crystal  system  theory  remark  result
vacuum-separated ZrO2 (011) slab containing 6 cation planes and constructed from the non-centrosymmetric orthorhombic structure (space group Pca2_1)  3 adsorbed H2O per face in a 38 Å² cell, negative face given 1 H⁺ taken from the positive face, polar direction c  r2SCAN+rVV10  not checked against measurements  effective coordination number (ECoN) of cation layer 1 from the positive polar face 6.3; effective coordination number (ECoN) of cation layer 2 from the positive polar face 6.9; effective coordination number (ECoN) of cation layer 3 from the positive polar face 6.8; effective coordination number (ECoN) of cation layer 4 from the positive polar face 6.7; effective coordination number (ECoN) of cation layer 5 from the positive polar face 6.7; effective coordination number (ECoN) of cation layer 6 from the positive polar face 6.4
freestanding HfO2 membrane with (100) faces and 6 cation layers, derived from the antipolar orthorhombic Pbca polymorph  indexed in a 10.0 × 5.2 × 5.0 Å basis, double-sided H2O adsorption, 2 per side per 26 Å² cell  r2SCAN+rVV10  not checked against measurements  effective coordination number (ECoN) of cation layer 1, counted from the surface (average of the two surfaces) 6.8; effective coordination number (ECoN) of cation layer 2, counted from the surface (average of the two surfaces) 6.9; effective coordination number (ECoN) of cation layer 3, counted from the surface (average of the two surfaces) 6.9
slab model of the monoclinic Hf0.5Zr0.5O2 (001) surface (P21/c, free-standing, 8 cation layers)  ordered in alternate Hf and Zr planes, lattice relaxed in the film plane, areas from the initial cut, zero adsorbate coverage  r2SCAN+rVV10  not checked against measurements  effective coordination number (ECoN) of cation layer 1 from the higher-vacuum-level surface 4.9; effective coordination number (ECoN) of cation layer 2 from the higher-vacuum-level surface 6.2; effective coordination number (ECoN) of cation layer 3 from the higher-vacuum-level surface 6.5; effective coordination number (ECoN) of cation layer 4 from the higher-vacuum-level surface 6.6; effective coordination number (ECoN) of cation layer 5 from the higher-vacuum-level surface 6.6; effective coordination number (ECoN) of cation layer 6 from the higher-vacuum-level surface 6.5